* intermetallic Fe3Ni2 (space group P-3m1): PET-OMat-S (machine-learned potential) (remark: without LO-TO splitting) highest phonon wavenumber at q = 0 (without LO–TO splitting) 287 cm^-1
* intermetallic CoPt2Cu3 (space group Pmmm): EAM (force field) (remark: without LO-TO splitting) highest phonon wavenumber at q = 0 (without LO–TO splitting) 261 cm^-1
* MgTiBr6 (magnesium titanium bromide) (space group R-3): HISS (remark: without LO-TO splitting) highest phonon wavenumber at q = 0 (without LO–TO splitting) 277 cm^-1
* Hf4MoN4 (hafnium molybdenum nitride) (space group I4/m): PET-MAD-S 1.6 (machine-learned potential) (remark: without LO-TO splitting) highest phonon wavenumber at q = 0 (without LO–TO splitting) 559 cm^-1
* intermetallic PdPtAgZn (space group I4/mmm): HSE06 hybrid DFT (remark: without LO-TO splitting) highest phonon wavenumber at q = 0 (without LO–TO splitting) 215 cm^-1
* C10H4Cl4N2O2 (space group C2/c), external pressure of 3 GPa: rVV10 (remark: without LO-TO splitting) highest phonon wavenumber at q = 0 (without LO–TO splitting) 3129 cm^-1
* Co2 Ga2 Hf1 Ir2 Mn1 (space group P-4m2): PET-OMat-S (machine-learned potential) (remark: without LO-TO splitting) highest phonon wavenumber at q = 0 (without LO–TO splitting) 246 cm^-1
* Np (space group P4/nmm), +3.6% (001) biaxial strain, out-of-plane dimension fixed: SOGGA11 (remark: without LO-TO splitting) highest phonon wavenumber at q = 0 (without LO–TO splitting) 146 cm^-1
* CaIn4As2 (space group C2/m): PET-OMat-S (machine-learned potential) (remark: without LO-TO splitting) highest phonon wavenumber at q = 0 (without LO–TO splitting) 198 cm^-1
* CaB2Te4 (space group I4/m): PET-OMAD-S (machine-learned potential) (remark: without LO-TO splitting) highest phonon wavenumber at q = 0 (without LO–TO splitting) 622 cm^-1
* C17H22B10 (space group P-1), external pressure of 1.5 GPa: rVV10 (remark: without LO-TO splitting) highest phonon wavenumber at q = 0 (without LO–TO splitting) 3168 cm^-1
* intermetallic Co3Ni7 (space group C2/m): EAM (force field) (remark: without LO-TO splitting) highest phonon wavenumber at q = 0 (without LO–TO splitting) 319 cm^-1